Relaxed structures from a DFT study of interstitial Ge at the Frank partial of interstitial type in Si (Fd-3m)

They can include metastable forms and reference structures, such as a clean host or a free molecule. Learned potentials proposed many of the starting structures, and made any amorphous part.

The defect in the dipole's cell (GeSi624), relaxed in r2SCAN:
625
Lattice="20.0514 -20.3168 -0.0005 20.2121 20.3168 -0.0013 0 0 15.3992" pbc="T T T"
Si 25.359 -12.417 0.02
Si 18.651 -9.762 0.02
Si 14.155 -9.108 0.006
Si 20.898 -9.029 0.039
Si 14.156 -6.73 0.044
Si 28.129 3.334 0.025
Si 25.584 6.818 0.029
Si 18.81 9.022 0.036
Si 21.057 9.777 0.015
Si 14.336 12.392 0.017
Si 25.372 -10.079 0.056
Si 27.659 -9.563 0.101
Si 27.65 -7.189 0.113
Si 20.918 -6.681 0.078
Si 29.923 -6.637 0.121
Si 23.193 -6.019 0.097
Si 16.391 -5.878 0.068
Si 23.232 -3.651 0.134
Si 16.402 -3.504 0.117
Si 11.808 -2.8 0.122
Si 18.681 -2.732 0.125
Si 21.068 2.751 0.118
Si 23.348 3.536 0.103
Si 16.473 3.601 0.135
Si 23.356 5.921 0.059
Si 16.514 5.976 0.096
Si 9.789 6.543 0.13
Si 18.792 6.67 0.074
Si 12.056 7.119 0.115
Si 12.051 9.495 0.097
Si 14.33 10.047 0.055
Si 29.93 -4.263 0.151
Si 25.514 -2.986 0.156
Si 18.734 -0.362 0.188
Si 21.012 0.378 0.185
Si 14.184 2.889 0.165
Si 9.767 4.15 0.175
Si 25.517 -0.581 0.293
Si 14.189 0.471 0.278
Si 11.924 -0.293 0.426
Si 29.323 1.364 0.423
Si 27.859 -0.427 0.498
Si 8.289 -1.329 1.47
Si 6.001 -1.129 1.595
Si 33.473 1.191 1.551
Si 19.713 -19.145 1.749
Si 35.746 -1.909 1.726
Si 33.615 -1.071 1.668
Si 5.942 1.129 1.651
Si 3.829 1.953 1.737
Si 37.775 1.982 1.732
Si 22.062 18.355 1.731
Si 19.912 19.162 1.749
Si 17.558 -15.992 1.84
Si 6.381 -4.747 1.842
Si 8.503 -3.619 1.842
Si 31.199 1.631 1.819
Si 22.118 16.015 1.834
Si 24.119 -16.068 1.87
Si 19.754 -15.207 1.857
Si 26.448 -13.268 1.944
Si 13.125 -13.106 1.885
Si 19.755 -12.877 1.9
Si 15.304 -12.178 1.9
Si 21.99 -12.159 1.92
Si 15.298 -9.83 1.933
Si 10.825 -9.53 1.898
Si 10.863 -7.158 1.893
Si 33.309 -4.735 1.886
Si 35.595 -4.222 1.862
Si 6.366 4.727 1.899
Si 33.397 4.902 1.875
Si 28.867 7.285 1.896
Si 22.209 9.038 1.942
Si 28.894 9.653 1.9
Si 24.433 9.908 1.921
Si 17.705 12.157 1.915
Si 24.433 12.264 1.885
Si 19.937 12.89 1.895
Si 26.614 13.247 1.867
Si 13.249 13.25 1.94
Si 19.924 15.222 1.852
Si 28.748 -10.471 2.03
Si 22.011 -9.826 1.961
Si 24.287 -9.214 1.985
Si 17.524 -8.998 1.951
Si 31.011 -7.548 2.037
Si 24.306 -6.856 2.021
Si 17.535 -6.64 1.991
Si 26.588 -6.259 2.047
Si 12.99 -6.008 1.975
Si 19.796 -5.879 2.007
Si 12.978 -3.578 2.038
Si 19.83 -3.515 2.047
Si 15.243 -2.729 2.049
Si 24.535 2.75 2.008
Si 19.913 3.53 2.04
Si 26.79 3.674 1.969
Si 31.262 3.921 1.974
Si 19.939 5.895 2.001
Si 26.746 6.102 1.963
Si 13.125 6.191 2.044
Si 22.201 6.674 1.98
Si 15.404 6.82 2.017
Si 8.703 7.471 2.041
Si 15.421 9.183 1.981
Si 17.694 9.819 1.957
Si 10.968 10.4 2.028
Si 26.622 -3.861 2.084
Si 22.119 -2.796 2.06
Si 22.156 -0.413 2.112
Si 17.591 0.423 2.119
Si 17.621 2.799 2.062
Si 10.804 3.147 2.134
Si 13.086 3.788 2.08
Si 28.941 -3.39 2.196
Si 15.322 -0.337 2.175
Si 24.43 0.342 2.166
Si 10.881 0.714 2.427
Si 28.884 -1.05 2.558
Si 8.822 -0.063 3.332
Si 5.017 -1.915 3.541
Si 30.831 0.04 3.462
Si 34.56 1.954 3.491
Si 32.522 -1.591 3.637
Si 2.859 -1.154 3.645
Si 36.787 -1.133 3.648
Si 36.728 1.183 3.628
Si 7.145 1.596 3.57
Si 20.736 -18.345 3.676
Si 2.824 1.156 3.66
Si 18.881 18.364 3.669
Si 20.83 -16.005 3.776
Si 23.048 -15.273 3.797
Si 16.489 -15.219 3.782
Si 23.081 -12.961 3.842
Si 16.445 -12.894 3.818
Si 18.656 -12.096 3.832
Si 11.969 -10.181 3.83
Si 7.574 -7.664 3.803
Si 9.713 -6.51 3.808
Si 5.174 -4.202 3.757
Si 9.728 -4.125 3.792
Si 32.247 -3.891 3.824
Si 7.452 3.875 3.82
Si 34.538 4.246 3.782
Si 29.986 6.681 3.847
Si 32.144 7.782 3.813
Si 27.746 10.294 3.827
Si 21.052 12.118 3.822
Si 23.263 12.933 3.806
Si 16.611 12.965 3.834
Si 16.626 15.282 3.786
Si 23.218 15.253 3.765
Si 18.841 16.019 3.769
Si 25.362 -12.414 3.87
Si 25.377 -10.075 3.908
Si 18.66 -9.755 3.872
Si 14.133 -9.134 3.862
Si 20.908 -9.016 3.89
Si 14.146 -6.747 3.898
Si 20.931 -6.665 3.928
Si 23.21 -5.988 3.947
Si 16.383 -5.886 3.919
Ge 27.953 2.816 3.925
Si 23.368 3.529 3.94
Si 29.983 4.325 3.863
Si 23.359 5.916 3.905
Si 16.514 5.976 3.945
Si 18.793 6.669 3.922
Si 25.583 6.82 3.887
Si 18.81 9.021 3.884
Si 25.591 9.211 3.853
Si 21.057 9.776 3.863
Si 14.332 10.046 3.904
Si 14.338 12.391 3.866
Si 27.663 -9.557 3.953
Si 27.664 -7.181 3.971
Si 29.946 -6.668 4.006
Si 23.253 -3.612 3.984
Si 16.397 -3.509 3.968
Si 25.54 -2.918 4.009
Si 11.807 -2.799 3.972
Si 18.677 -2.735 3.975
Si 18.733 -0.363 4.035
Si 21.013 0.376 4.03
Si 21.078 2.751 3.962
Si 14.185 2.888 4.013
Si 16.473 3.601 3.984
Si 9.768 4.15 4.025
Si 9.79 6.542 3.98
Si 12.057 7.118 3.967
Si 12.054 9.494 3.951
Si 29.968 -4.307 4.079
Si 25.535 -0.494 4.119
Si 14.188 0.471 4.127
Si 11.923 -0.292 4.276
Si 27.817 0.193 4.259
Si 8.285 -1.327 5.321
Si 5.996 -1.128 5.444
Si 33.65 1.166 5.44
Si 31.354 1.355 5.391
Si 33.735 -1.098 5.544
Si 5.94 1.13 5.499
Si 19.706 -19.145 5.588
Si 35.835 -1.943 5.597
Si 3.827 1.952 5.586
Si 37.767 1.983 5.564
Si 22.056 18.358 5.575
Si 19.903 19.162 5.592
Si 24.12 -16.068 5.719
Si 17.572 -15.992 5.696
Si 19.765 -15.205 5.71
Si 13.093 -13.183 5.726
Si 15.276 -12.216 5.744
Si 10.861 -7.161 5.745
Si 6.378 -4.743 5.694
Si 33.334 -4.745 5.746
Si 35.622 -4.246 5.719
Si 8.501 -3.617 5.694
Si 31.201 3.674 5.714
Si 6.366 4.727 5.748
Si 33.321 4.805 5.705
Si 24.431 12.265 5.738
Si 19.937 12.889 5.742
Si 26.611 13.251 5.721
Si 19.923 15.222 5.698
Si 22.116 16.018 5.681
Si 26.449 -13.268 5.793
Si 19.763 -12.874 5.751
Si 21.997 -12.152 5.77
Si 15.284 -9.859 5.781
Si 22.018 -9.818 5.811
Si 10.816 -9.535 5.753
Si 24.294 -9.2 5.834
Si 17.513 -9.012 5.799
Si 17.53 -6.651 5.839
Si 12.986 -6.011 5.826
Si 19.938 5.894 5.849
Si 26.735 6.065 5.813
Si 22.201 6.67 5.828
Si 28.83 7.287 5.771
Si 22.207 9.036 5.791
Si 15.423 9.182 5.831
Si 28.884 9.654 5.761
Si 17.694 9.819 5.805
Si 24.429 9.908 5.774
Si 17.705 12.157 5.762
Si 13.26 13.243 5.796
Si 28.752 -10.47 5.88
Si 31.023 -7.562 5.91
Si 24.316 -6.837 5.868
Si 26.597 -6.23 5.892
Si 19.792 -5.883 5.855
Si 26.63 -3.821 5.927
Si 12.976 -3.579 5.888
Si 19.826 -3.519 5.895
Si 22.114 -2.794 5.91
Si 15.24 -2.73 5.899
Si 24.493 2.746 5.89
Si 17.623 2.798 5.909
Si 19.915 3.529 5.886
Si 26.744 3.614 5.879
Si 13.088 3.785 5.93
Si 13.127 6.186 5.893
Si 15.405 6.818 5.867
Si 8.704 7.472 5.891
Si 10.974 10.389 5.89
Si 28.912 -3.205 5.983
Si 22.145 -0.416 5.964
Si 15.32 -0.338 6.024
Si 24.413 0.345 6.013
Si 17.588 0.422 5.966
Si 10.805 3.146 5.984
Si 28.826 -0.761 6.279
Si 10.881 0.714 6.278
Si 8.819 -0.061 7.182
Si 30.845 0.068 7.226
Si 5.009 -1.911 7.391
Si 7.139 1.595 7.421
Si 34.639 1.952 7.389
Si 20.729 -18.344 7.521
Si 32.526 -1.585 7.456
Si 2.849 -1.154 7.495
Si 36.828 -1.138 7.521
Si 2.817 1.156 7.507
Si 36.79 1.176 7.495
Si 18.912 18.358 7.535
Si 20.837 -16.005 7.628
Si 23.054 -15.271 7.648
Si 16.476 -15.219 7.622
Si 5.169 -4.196 7.607
Si 9.727 -4.125 7.642
Si 34.521 4.243 7.615
Si 16.641 15.27 7.646
Si 23.214 15.259 7.613
Si 18.853 16.015 7.624
Si 23.085 -12.959 7.691
Si 16.441 -12.897 7.662
Si 25.366 -12.409 7.718
Si 18.654 -12.097 7.678
Si 11.964 -10.206 7.672
Si 18.659 -9.757 7.719
Si 14.127 -9.148 7.707
Si 20.907 -9.015 7.738
Si 7.569 -7.663 7.655
Si 14.143 -6.757 7.745
Si 9.71 -6.511 7.658
Si 32.25 -3.88 7.664
Si 7.451 3.874 7.67
Si 29.973 4.196 7.651
Si 29.996 6.591 7.659
Si 25.577 6.799 7.737
Si 32.132 7.747 7.65
Si 18.809 9.021 7.734
Si 25.588 9.199 7.701
Si 21.056 9.774 7.712
Si 27.737 10.296 7.681
Si 21.05 12.117 7.672
Si 14.345 12.387 7.72
Si 23.257 12.939 7.654
Si 16.62 12.955 7.69
Si 25.381 -10.067 7.755
Si 27.667 -9.547 7.799
Si 27.663 -7.166 7.813
Si 20.931 -6.664 7.776
Si 29.93 -6.597 7.826
Si 23.21 -5.983 7.794
Si 16.379 -5.893 7.767
Si 23.252 -3.607 7.832
Si 16.394 -3.514 7.816
Si 11.807 -2.8 7.823
Si 18.672 -2.738 7.823
Si 21.059 2.749 7.821
Si 27.913 2.829 7.808
Si 23.336 3.53 7.81
Si 16.477 3.6 7.835
Si 23.347 5.915 7.761
Si 16.515 5.975 7.795
Si 9.79 6.539 7.829
Si 18.794 6.668 7.773
Si 12.06 7.106 7.817
Si 12.06 9.476 7.801
Si 14.335 10.042 7.756
Si 29.944 -4.198 7.871
Si 25.538 -2.903 7.857
Si 18.724 -0.366 7.884
Si 20.997 0.375 7.879
Si 14.188 2.887 7.864
Si 9.766 4.147 7.875
Si 25.526 -0.477 7.968
Si 14.19 0.471 7.978
Si 11.924 -0.293 8.127
Si 27.784 0.287 8.11
Si 8.282 -1.325 9.168
Si 31.373 1.378 9.158
Si 5.993 -1.128 9.294
Si 33.66 1.159 9.292
Si 19.729 -19.146 9.45
Si 35.82 -1.942 9.445
Si 33.711 -1.105 9.391
Si 5.933 1.131 9.351
Si 3.818 1.952 9.437
Si 37.797 1.984 9.432
Si 22.063 18.356 9.437
Si 17.57 -15.991 9.537
Si 6.375 -4.737 9.542
Si 8.499 -3.614 9.541
Si 31.2 3.676 9.548
Si 33.318 4.805 9.544
Si 22.12 16.017 9.536
Si 19.913 19.161 9.46
Si 24.119 -16.07 9.57
Si 19.763 -15.205 9.554
Si 26.448 -13.269 9.641
Si 13.093 -13.185 9.568
Si 19.762 -12.874 9.597
Si 15.276 -12.217 9.589
Si 21.996 -12.153 9.618
Si 15.283 -9.861 9.627
Si 10.817 -9.546 9.594
Si 17.511 -9.014 9.646
Si 10.861 -7.169 9.589
Si 33.328 -4.74 9.592
Si 35.619 -4.247 9.566
Si 6.365 4.726 9.598
Si 28.849 7.244 9.591
Si 22.204 9.038 9.642
Si 28.894 9.625 9.592
Si 24.423 9.916 9.614
Si 17.708 12.153 9.619
Si 24.427 12.272 9.581
Si 19.94 12.887 9.596
Si 13.256 13.246 9.642
Si 26.606 13.259 9.568
Si 19.929 15.219 9.554
Si 28.75 -10.471 9.725
Si 22.017 -9.819 9.658
Si 24.293 -9.201 9.681
Si 31.016 -7.557 9.716
Si 24.312 -6.839 9.715
Si 17.527 -6.653 9.687
Si 26.594 -6.231 9.738
Si 12.987 -6.015 9.672
Si 19.789 -5.886 9.703
Si 12.977 -3.582 9.736
Si 19.821 -3.523 9.744
Si 15.241 -2.732 9.749
Si 24.491 2.742 9.743
Si 19.914 3.529 9.748
Si 26.751 3.607 9.727
Si 19.936 5.894 9.703
Si 26.737 6.06 9.665
Si 13.127 6.185 9.746
Si 22.197 6.672 9.684
Si 15.405 6.817 9.718
Si 8.703 7.471 9.738
Si 15.423 9.181 9.683
Si 17.696 9.817 9.658
Si 10.971 10.393 9.717
Si 26.627 -3.824 9.768
Si 28.905 -3.188 9.818
Si 22.107 -2.798 9.758
Si 22.126 -0.419 9.811
Si 17.592 0.422 9.822
Si 17.622 2.797 9.766
Si 10.804 3.146 9.834
Si 13.088 3.785 9.781
Si 15.322 -0.339 9.876
Si 24.383 0.34 9.857
Si 28.804 -0.733 10.108
Si 10.88 0.714 10.127
Si 8.819 -0.061 11.031
Si 30.838 0.112 10.996
Si 5.016 -1.912 11.245
Si 34.639 1.955 11.238
Si 32.486 -1.575 11.3
Si 36.786 1.176 11.346
Si 7.14 1.596 11.268
Si 20.73 -18.345 11.387
Si 2.858 -1.153 11.352
Si 36.799 -1.139 11.378
Si 2.819 1.157 11.367
Si 18.891 18.359 11.391
Si 20.828 -16.005 11.477
Si 23.047 -15.275 11.497
Si 16.482 -15.217 11.464
Si 23.079 -12.964 11.54
Si 16.445 -12.895 11.506
Si 18.655 -12.098 11.524
Si 11.967 -10.201 11.517
Si 7.573 -7.663 11.492
Si 9.711 -6.508 11.5
Si 5.171 -4.198 11.46
Si 9.728 -4.124 11.487
Si 32.238 -3.88 11.508
Si 7.451 3.875 11.52
Si 29.989 4.199 11.5
Si 34.529 4.249 11.452
Si 30.005 6.595 11.502
Si 32.139 7.753 11.493
Si 25.586 9.223 11.537
Si 27.745 10.295 11.509
Si 21.052 12.118 11.525
Si 23.261 12.934 11.506
Si 16.614 12.958 11.54
Si 16.635 15.274 11.496
Si 23.217 15.255 11.467
Si 18.848 16.015 11.474
Si 25.36 -12.417 11.566
Si 25.372 -10.079 11.603
Si 18.657 -9.758 11.566
Si 27.659 -9.562 11.644
Si 14.13 -9.145 11.554
Si 20.904 -9.02 11.586
Si 14.145 -6.755 11.593
Si 20.924 -6.671 11.624
Si 29.929 -6.655 11.642
Si 23.201 -5.997 11.643
Si 16.381 -5.891 11.616
Si 23.355 5.919 11.613
Si 16.514 5.975 11.647
Si 18.792 6.67 11.625
Si 25.574 6.837 11.568
Si 18.809 9.022 11.587
Si 12.053 9.494 11.646
Si 21.055 9.777 11.565
Si 14.332 10.045 11.605
Si 14.339 12.39 11.568
Si 27.651 -7.188 11.655
Si 29.945 -4.289 11.655
Si 23.24 -3.621 11.679
Si 16.396 -3.512 11.666
Si 25.523 -2.935 11.704
Si 11.807 -2.799 11.67
Si 18.676 -2.737 11.675
Si 18.735 -0.365 11.741
Si 21.015 0.375 11.743
Si 21.076 2.75 11.679
Si 27.928 2.818 11.654
Si 14.185 2.887 11.715
Si 23.363 3.531 11.674
Si 16.472 3.6 11.686
Si 9.767 4.149 11.724
Si 9.789 6.542 11.679
Si 12.056 7.118 11.665
Si 25.482 -0.507 11.799
Si 14.189 0.471 11.827
Si 27.714 0.231 11.943
Si 11.924 -0.292 11.975
Si 31.37 1.414 12.941
Si 8.288 -1.327 13.019
Si 6 -1.128 13.146
Si 33.646 1.164 13.132
Si 5.941 1.131 13.202
Si 19.707 -19.144 13.308
Si 35.774 -1.933 13.302
Si 33.653 -1.098 13.252
Si 3.828 1.953 13.289
Si 37.767 1.982 13.296
Si 22.06 18.357 13.285
Si 19.909 19.162 13.308
Si 24.119 -16.068 13.42
Si 17.557 -15.992 13.39
Si 19.752 -15.211 13.406
Si 13.109 -13.163 13.41
Si 19.751 -12.882 13.448
Si 15.289 -12.206 13.434
Si 10.823 -9.528 13.438
Si 10.862 -7.157 13.434
Si 6.381 -4.746 13.392
Si 33.32 -4.738 13.437
Si 35.61 -4.242 13.414
Si 8.503 -3.618 13.391
Si 31.232 3.716 13.404
Si 6.365 4.727 13.448
Si 33.343 4.826 13.381
Si 28.868 7.283 13.429
Si 28.894 9.651 13.431
Si 24.433 12.266 13.434
Si 19.937 12.889 13.446
Si 26.614 13.248 13.416
Si 19.924 15.221 13.405
Si 22.117 16.016 13.386
Si 26.447 -13.268 13.492
Si 21.985 -12.167 13.468
Si 15.29 -9.85 13.475
Si 22.001 -9.837 13.509
Si 24.274 -9.231 13.53
Si 17.517 -9.008 13.495
Si 17.532 -6.647 13.537
Si 12.99 -6.008 13.52
Si 26.786 3.707 13.517
Si 26.738 6.124 13.486
Si 22.199 6.676 13.532
Si 22.208 9.04 13.492
Si 15.421 9.183 13.532
Si 17.693 9.82 13.509
Si 24.431 9.91 13.468
Si 17.705 12.158 13.469
Si 13.249 13.249 13.49
Si 28.747 -10.47 13.576
Si 31.008 -7.543 13.575
Si 24.282 -6.879 13.563
Si 26.555 -6.294 13.586
Si 19.794 -5.883 13.554
Si 26.577 -3.915 13.609
Si 12.977 -3.578 13.584
Si 19.829 -3.518 13.595
Si 28.869 -3.414 13.586
Si 22.119 -2.798 13.613
Si 15.243 -2.729 13.598
Si 17.619 2.798 13.612
Si 24.541 2.752 13.61
Si 19.91 3.53 13.592
Si 13.086 3.788 13.63
Si 19.937 5.895 13.552
Si 13.125 6.191 13.593
Si 15.403 6.82 13.568
Si 8.702 7.472 13.588
Si 10.967 10.403 13.573
Si 22.163 -0.414 13.677
Si 15.321 -0.338 13.725
Si 24.444 0.337 13.733
Si 17.59 0.423 13.67
Si 10.804 3.147 13.684
Si 28.703 -1.076 13.769
Si 10.882 0.714 13.976
Si 30.632 -0.082 14.503
Si 8.823 -0.063 14.881
Si 5.019 -1.915 15.092
Si 7.146 1.596 15.12
Si 34.573 1.962 15.099
Si 20.735 -18.345 15.231
Si 32.395 -1.561 15.154
Si 2.861 -1.155 15.197
Si 36.794 -1.133 15.216
Si 2.823 1.156 15.213
Si 36.736 1.181 15.208
Si 18.886 18.362 15.235
Si 20.828 -16.005 15.327
Si 23.047 -15.274 15.348
Si 16.469 -15.218 15.321
Si 7.576 -7.669 15.347
Si 5.174 -4.202 15.307
Si 9.73 -4.127 15.339
Si 34.509 4.258 15.313
Si 32.215 7.855 15.345
Si 16.625 15.283 15.348
Si 23.218 15.254 15.315
Si 18.841 16.018 15.323
Si 23.078 -12.963 15.391
Si 16.435 -12.895 15.362
Si 18.648 -12.101 15.378
Si 11.997 -10.13 15.367
Si 9.714 -6.513 15.354
Si 32.222 -3.879 15.351
Si 7.451 3.875 15.369
Si 30.169 4.488 15.375
Si 30.095 6.796 15.352
Si 25.592 9.209 15.396
Si 27.75 10.287 15.366
Si 21.052 12.118 15.374
Si 23.263 12.934 15.356
Si 16.61 12.965 15.39
